Simulation summary

When an O atom (neighbours Ga at 1.88 Å (which has 4 O), Ga at 1.98 Å (6 O), Ga at 2.00 Å (5 O), Ga at 2.30 Å (5 O)) in amorphous oxide of In and Ga in the atomic ratio 1:5 (defect-free, quenched sample 1, 1 eV broadening, energy scale calibrated to ZnO's measured peak) is calculated with r²SCAN with half a core hole (remark: such values missed their lab check; a learned potential made the glass), the onset of the O K-edge absorption (where the cross-section reaches 0.25 Mb) is 533.15 eV, the centroid of the O K-edge absorption (over 528 to 548 eV) is 538.99 eV, the peak energy of the O K-edge absorption (1st of 2 peaks) is 535.6 eV and the peak energy of the O K-edge absorption (2nd of 2 peaks) is 537.7 eV.
We ran HSE06 ΔSCF on r²SCAN+rVV10 geometries on a C atom (in C13H17HfO; bonded to 3 C and Hf; one of 2 alike) of the adsorbed product of the step O-H* + Hf(MeCp)2Me(OMe) → O-Hf(MeCp)2(OMe)* + CH4 on hydroxylated (-111) face of monoclinic-phase HfO2 bearing 2.3 terminal and 2.3 bridging OH groups per square nanometer (coverage 0.76 per nm²) (remark: not checked against measurements; the product may have lower forms) and found that its core-level C 1s binding-energy shift (relative to C bonded to 3 C and Hf in gaseous Hf(MeCp)2Me(OMe)) is -0.06 eV.
When the reaction CH3CH(CH3)OH* → CH3CH(CH2)OH* + H* on Mo(110) precovered with 1.8 CH2CHCHCH2 per nm² (1.12 nm² cell) is calculated with harmonic transition-state theory on rev-vdW-DF2 (remark: this method missed its lab check on clean surfaces' barriers; the layer has a lower arrangement that the search missed; any barrier to entering the layer is left out; may be too fast, as any rise to the separated fragments isn't counted), the log10 of the reaction probability per collision from the gas (300 °C, if the layer doesn't block it) is -2.1.
When bulk GaAs (F-43m) in which Hf substitutes for 6.25% of the Ga (N_Hf = 1.4×10²¹ cm⁻³) (periodic array of neutral dopants, at the undoped r2SCAN lattice, no spin-orbit coupling) is calculated with HSE06 on r²SCAN geometries (remark: not checked against measurements), the mean energy of the third-lowest majority-spin Hf d level in the conduction band (above the valence band edge) is 2.27 eV, the bottom of the third-lowest majority-spin Hf d level in the conduction band (above the valence band edge) is 2.27 eV, the top of the third-lowest majority-spin Hf d level in the conduction band (above the valence band edge) is 2.27 eV, the filling of the third-lowest majority-spin Hf d level in the conduction band is 0.0 % and the share on Hf of the third-lowest majority-spin Hf d level in the conduction band is 39 %.
We ran r²SCAN ΔSCF on an Al atom (bonded to 4 O at 1.78 to 1.90 Å and 1 Mo at 3.14 Å; 2.2 Å from the defect's centre; 2.4 Å into the amorphous Al2O3 from the electrode's outer plane) at an O vacancy (1.2 Å outside the electrode's outer plane) in a stack of amorphous Al2O3 capacitor with Mo(110) electrodes and 6.2 excess O atoms per nm² (remark: atoms' shifts narrowly missed their lab check; one small model of the interface; the stack has a lower, rebuilt form; the oxide's binding energies are probably too high) and found that its core-level Al 2p binding energy (from the Fermi level, calibrated to one measured line) is 74.27 eV.
When an O atom (bonded to 1 In and 2 Ga at 1.85 to 2.19 Å) in amorphous oxide of In and Ga in the atomic ratio 3:1 (defect-free, quenched sample 6) is calculated with r²SCAN with semicore states (remark: such values missed their lab check; a learned potential made the glass), the quadrupole coupling C_Q of ¹⁷O is 6.44 MHz.
When the aqueous conversion of [Mn(SO4)2(H2O)4]²⁻ (octahedral, sextet, ligand bound by 2 sulfuryl O) to [Mn(SO4)2(H2O)3]²⁻ (octahedral, sextet, ligand bound by 3 sulfuryl O) (balanced by liquid water; ligand, in any protonation state: sulfate) is calculated with LC-ωPBE-D3(BJ)/SMD//B3LYP-D4 with no outer waters (remark: not checked against measurements), the standard Gibbs energy change at 25 °C is 2.9 kJ/mol.
When the reaction Si-O + HBr → Si-Br + H-O of one molecule with one Si-O bond in SiOCN (amorphous, 11 at% H, model formula Si40O40N18C10H14) (at one 1.61 Å bond picked as typical, with the attacked Si bonded to 2 O, 1 N and 1 C, and the leaving O to 2 Si at an angle of 152° to the bond) is calculated with r²SCAN on r²SCAN+rVV10 geometries (remark: the same calculation in r2SCAN+rVV10 missed its lab check on reaction energies; the glass is a bond-switching model; the attacked bond doesn't fully break), the reaction energy (from the free gas and the empty glass, negative if favourable) is 1.81 eV.
When an O atom (neighbours Zn at 2.02 Å (which has 4 O), In at 2.15 Å (4 O), In at 2.27 Å (6 O), In at 2.32 Å (3 O); 4.35 Å from the defect) at an O vacancy holding one H (charge 0; as H on metal; the missing O was bonded to 3 In and 1 Zn; nearest metals Zn at 1.8 Å, In at 2.2 Å, In at 2.4 Å, In at 2.4 Å and Ga at 3.7 Å) in amorphous InGaZnO4 is calculated with LAK on r²SCAN geometries (remark: not checked against measurements; a learned potential made the glass; it may ionize in a larger cell; this form is never the stable one in HSE06), the isotropic ¹⁷O hyperfine coupling is -78.0 MHz, the principal ¹⁷O hyperfine value (smallest in size) is -70.0 MHz, the principal ¹⁷O hyperfine value (middle in size) is -70.0 MHz and the principal ¹⁷O hyperfine value (largest in size) is -95.0 MHz.
When an O atom (bonded to 3 In and 1 Ga; 3.10 Å from the defect) at interstitial H (charge -1; as a hydroxyl; nearest metals Ga at 2.4 Å, In at 2.5 Å, In at 2.7 Å, In at 2.9 Å and In at 3.0 Å) in amorphous In-Ga oxide (In:Ga = 2:1) is calculated with DFT (r2SCAN) (remark: such values missed their lab check; a learned potential made the glass; the structure isn't a minimum in HSE06; it may ionize in a larger cell; metals trap two of the electrons, and in HSE06 such forms are almost never as stable as charge +1), the quadrupole coupling C_Q of ¹⁷O is -1.91 MHz and the field-gradient asymmetry η is 0.89.
We ran hybrid DFT (HSE06) on an O vacancy–N complex near the amorphous Al2O3/bixbyite In2O3(001) interface (1.2 Å into the amorphous Al2O3 from interface 1) (remark: one site in one model; shallow levels aren't counted; the passivant doesn't stay bonded at the defect; includes a wider rearrangement of the stack; a more oxidized form may be more stable) and found that its stable charge with the Fermi level at the VBM of bixbyite In2O3 is 5 e.
When an O atom (bonded to Ru) of intact adsorbed RuO4 on adsorbate-free Pt (111) facet (coverage 0.94 per nm²) is calculated with r²SCAN on r²SCAN+rVV10 geometries, the Bader charge of O (ground state) is -0.58 e.
When non-polar orthorhombic (Pbcn) HfO2 with Al on 12.5% of the cation sites and compensating vacancies on 3.12% of the O sites (clamped to the polar phase's (001) plane at -2% biaxial strain, in its own lowest orientation, one quasi-random Hf28Al4O62 cell) is calculated with DFT-PBEsol (remark: not checked against measurements), the shortest edge of the pseudocubic cell is 4.877 Å, the middle edge of the pseudocubic cell is 5.139 Å and the longest edge of the pseudocubic cell is 5.633 Å.
We ran DFT (r2SCAN) on Sn on Si's site next to interstitial C in diamond cubic Si in Fd-3m (net spin 0 μB at charge 0 and 1 μB at charge -1) (remark: this method missed its lab check) and found that its transition level above valence band (0/-1) is 0.76 eV and its transition level below conduction band (0/-1) is 0.01 eV.
We ran DFT (r2SCAN) on a Sc–N defect pair (Sc_Ga–N_i) in wurtzite gallium(III) nitride (in its lowest form at each charge) (remark: not checked against measurements) and found that its lowest principal value of the elastic dipole (positive if it expands the crystal) (charge +1, Fermi level at the valence band top) is 10.9 eV, its middle principal value of the elastic dipole (positive if it expands the crystal) (charge +1, Fermi level at the valence band top) is 22.1 eV and its highest principal value of the elastic dipole (positive if it expands the crystal) (charge +1, Fermi level at the valence band top) is 31.4 eV.
We ran r²SCAN+rVV10 with HSE06 band edges on P at an interstitial site (P_i) in h-boron nitride (remark: a lower state may be missing; an unsure finite-size correction; the host's gap may be too narrow) and found that its transition level above valence band (-1/-3) is 4.54 eV and its transition level below conduction band (-1/-3) is 0.98 eV.
We ran optB88-vdW//rev-vdW-DF2 on Al-terminated RuAl(100) with 13.0 H per nm² preadsorbed plus a further adsorbed H atom (1.07 nm² cell) (remark: the same calculation in rev-vdW-DF2 missed its lab check on clean surfaces) and found that its formation energy (against H2(g)) is -0.36 eV and its change in adsorption energy from the clean surface (positive if weaker) is -0.12 eV.
We ran rev-vdW-DF2 on the band of the Si-O stretch of OH bonded to Si (mixed with the bend of OH bonded to Si; motion of the slab's own bonds; 5 modes per cell) at the reacting site before the step O-H* + BCl3 → O-BCl2* + HCl on α-cristobalite SiO2(101) with a single-silanol density of 4.9 nm⁻² (1.6 nm² cell) and found that its mean length of the stretching bonds is 1.644 Å.
When wurtzite-structure AlN containing 16.7 at.% calcium and 16.7 at.% hafnium relative to total cations ((0001) film at +3% biaxial strain, one quasi-random Al32Ca8Hf8N48 cell, uniform polarization reversal through the layered hexagonal structure) is calculated with DFT-PBEsol (remark: not checked against measurements), the switching barrier is 115.7 meV per formula unit, the energy of the reversed state relative to the start, with the dopants left in place is -17.0 meV per formula unit and the spontaneous polarization (half the charge switched along c) is 92.3 μC/cm².
We ran HSE06 on r²SCAN geometries on an O atom (bonded to 2 In and 2 Ga; 3.96 Å from the defect) at an O vacancy holding one H (charge -1; as H on metal; the missing O was bonded to 1 In and 2 Ga; nearest metals Ga at 1.6 Å, In at 1.7 Å, Ga at 2.1 Å, Ga at 3.2 Å and Ga at 3.8 Å) in amorphous oxide of In and Ga in the atomic ratio 1:2 (remark: such values missed their lab check; a learned potential made the glass; metals trap two of the electrons, and in HSE06 such forms are almost never as stable as charge +1) and found that its quadrupole coupling C_Q of ¹⁷O is -4.00 MHz.
We ran DFT (r2SCAN) on an O atom (bonded to 3 Ga; 2.38 Å from the defect) at interstitial H (charge -1; as H on metal; nearest metals Ga at 1.5 Å, Ga at 2.2 Å, Ga at 2.7 Å, Ga at 2.8 Å and Ga at 2.9 Å) in amorphous Ga2O3 (remark: such values missed their lab check; a learned potential made the glass; usually not the lowest form at this charge) and found that its quadrupole coupling C_Q of ¹⁷O is 6.33 MHz and its field-gradient asymmetry η is 0.61.
When Os-site K (K_Os) in cubic Al1 Os1 in Pm-3m is calculated with optB86b-vdW on r²SCAN geometries (remark: not checked against measurements), the solution energy (against bulk K and bulk Os) is 5.03 eV.
When intact adsorbed benzene on distorted form of the adsorbate-free c-TaN(100) surface (coverage 0.65 per nm²) is calculated with r²SCAN on r²SCAN+rVV10 geometries (remark: the thin slab distorts; the surface is metastable, as it has a lower form), the work function with the adsorbate is 3.21 eV.
When the protonolysis reaction GeH4(g) + (CH3)2NNH2(g) → GeH3NHN(CH3)2(g) + H2(g) is calculated with ωB97X-D3(BJ), the activation entropy at 298 K and 1 bar (from separated reactants, singlet path) is -143.1 J/(mol K) and the zero-point contribution to the activation enthalpy (from separated reactants, singlet path) is -8.4 kJ/mol.
When Mo-site Sr (Sr_Mo) in alpha-molybdenum ditelluride (in the growth that favours it most, with chemical potentials relative to the elements of -4.04 eV for Sr and -0.92 eV for Mo) is calculated with r²SCAN+rVV10 with HSE06 band edges (remark: not checked against measurements), the formation energy with Fermi level at valence band top (charge -1) is 5.34 eV, the formation energy with Fermi level at valence band top (charge -2) is 6.16 eV and the formation energy with Fermi level in mid gap is 4.75 eV.
We ran PBE0-D3(BJ)/SMD//B3LYP-D4 with 12 explicit outer waters on the dissociation of [TaO(H3SiO4)(OH)3(H2O)]⁻ into [TaO(H2SiO4)(OH)3(H2O)]²⁻ and H⁺ in water (ligand, in any protonation state: silicate) (remark: the same calculation in ωB97M-V/SMD missed its lab check; the method's mean absolute error on like measurements is 2.2 log units) and found that its pKa at 25 °C is 7.8.
When a Ca–Hf defect pair (Ca_Al–Hf_Al) in alpha-aluminum oxide in R-3c (charge +1, spin 1/2, about C1 symmetry, nucleus: O with 3 Al at 1.86 to 1.94 Å, 1 O at 2.12 Å and 1 Ca at 2.13 Å, 2.12 Å from the atom with the most spin) is calculated with hybrid DFT (HSE06), the net p spin on the atom (in its PAW sphere) is 0.376 electrons.
We ran DFT (r2SCAN) on an O atom (bonded to 3 In and 1 Zn; 2.59 Å from the defect) at interstitial H (charge +1; as a hydroxyl; nearest metals In at 2.4 Å, Zn at 2.6 Å, In at 2.6 Å, In at 2.9 Å and Ga at 3.0 Å) in amorphous In-Ga-Zn oxide (In:Ga:Zn = 3:1:1) (remark: such values missed their lab check; a learned potential made the glass) and found that its quadrupole coupling C_Q of ¹⁷O is 2.34 MHz and its field-gradient asymmetry η is 0.41.
We ran DFT (r2SCAN) on Br at a vacancy trap on the Si sublattice of orthorhombic nickel monosilicide (NiSi) in Pnma (Br next to 6 Ni and 2 Si) (remark: rough, from a coarse k-mesh) and found that its relaxation volume is 10.3 Å³.
We ran rev-vdW-DF2 on the Si-precovered Rh(211) slab (4.5 Si atoms/nm²) with adsorbed Rh(acac)3 (1.78 nm² cell, acac: acetylacetonate) and found that its net Bader charge on the adsorbate is -1.41 e, its work function change on adsorption is -1.49 eV and its highest harmonic wavenumber of the adsorbate is 3114 cm-1.
We ran HISS on V_N near the Si3N4/GaN(1-100) interface (2.5 Å into the amorphous Si3N4 from interface 2, at a site bonded to 3 Si) (remark: one site in one model; shallow levels aren't counted) and found that its stable charge with the Fermi level at the VBM of GaN is 3 e and its stable charge with the Fermi level at the CBM of GaN is 0.00 e.
When vanadium (V, which isn't a vacancy) on Si's site in Si2N2O in Cmc21 (charge 0, spin 1/2, about C1 symmetry) is calculated with PBEsol on HSE06 geometries, the net spin on all the N atoms is 0.03 electrons, the net spin on all the O atoms is 0.02 electrons, the net spin on all the Si atoms is 0.05 electrons and the net spin on all the V atoms is 0.91 electrons.